We ran HSE06 on In substituting for Al in Mg4Pt5Al [P4/mmm] (1 in 4) and found that its N(E) within ~0.4 eV of EF is 0.202 states/eV per atom.

We ran r²SCAN on Si1 Ta4 V1 [Amm2] and found that its N(E) within ~0.4 eV of EF is 0.831 states/eV per atom and its formation energy referenced to the Cmmm phases of V5Si and Ta5Si is 20.81 meV atom⁻¹.

When a neutral Mg-on-Cu antisite in MgScCu2Ga2 [P-3m1] (36-atom cell) is calculated with PBEsol, the N(E) within ~0.4 eV of EF is 0.403 states/eV per atom.

When Al1 Co2 Si2 [P-3m1] is calculated with v2-sregTM, the N(E) within ~0.4 eV of EF is 0.336 states/eV per atom.

When a Ge_Al center in Al1 In2 [C2/c] (1 in 8) is calculated with PBEsol, the N(E) within ~0.4 eV of EF is 0.417 states/eV per atom.

When a V_Co⁰ center (next to 11 Co and 1 Ta) in Co8 Ta1 [I4/mmm] (27-atom cell) is calculated with PBEsol, the N(E) within ~0.4 eV of EF is 1.200 states/eV per atom, the DOS spin polarization near EF is -54.51 %, the net magnetic moment of the simulation cell (spin only) is 28.91 Bohr magnetons and the largest local spin magnetic moment μ_spin is 1.493 Bohr magnetons.

When Cu1 Mo1 Rh2 [I4/mmm] is calculated with r²SCAN, the N(E) within ~0.4 eV of EF is 0.569 states/eV per atom, the Hill shear modulus is 107.0 GPa, the Hill Young's modulus EH is 282.7 GPa, the second-order elastic constant C11 is 341.4 GPa, the second-order elastic constant C12 is 216.0 GPa and the second-order elastic constant C13 is 217.6 GPa.

When Cu8 La3 Zn1 [P3m1] is calculated with HSE06, the N(E) within ~0.4 eV of EF is 0.464 states/eV per atom.

We ran GAM on As1 Ba1 Bi2 [C2/m] and found that its N(E) within ~0.4 eV of EF is 0.318 states/eV per atom.

When a Ge_i⁰ center in Ge1 La8 S3 Se4 [R-3m] (32-atom cell) is calculated with PBEsol, the N(E) within ~0.4 eV of EF is 0.480 states/eV per atom.

We ran HSE06 on a V_Ge⁰ center (site 2 of 4) in Ge5 Ni5 Pt3 Si3 [Cm] (32-atom cell) (remark: doubtful: the average over energy may be far from the value at the Fermi level itself, and can even change the other way) and found that its N(E) within ~0.4 eV of EF is 0.232 states/eV per atom.

We ran PBEsol on Co1 Ti5 [P63/mmc] and found that its N(E) within ~0.4 eV of EF is 1.205 states/eV per atom, its Hill shear modulus is 53.35 GPa, its Hill Young's modulus EH is 141.1 GPa, its second-order elastic constant C11 is 206.2 GPa, its second-order elastic constant C12 is 81.53 GPa and its second-order elastic constant C13 is 105.3 GPa.

When Bi1 La2 S1 [R-3m] is calculated with r²SCAN, the N(E) within ~0.4 eV of EF is 0.445 states/eV per atom.

When a Cu_Sn center in L12 Pt3Sn [Pm-3m] (1 in 8) is calculated with vdW-DF2, the N(E) within ~0.4 eV of EF is 0.616 states/eV per atom.

When a Bi_Sn center in a sheet of Hf1 Mo1 Se8 Sn2 (1 in 6) is calculated with PBEsol (remark: doubtful: a reported test of magnetic order or of stability may not show what is said of it), the N(E) within ~0.4 eV of EF is 0.380 states/eV per atom.

When Ag3 Te2 [P2] is calculated with HSE06, the N(E) within ~0.4 eV of EF is 0.415 states/eV per atom.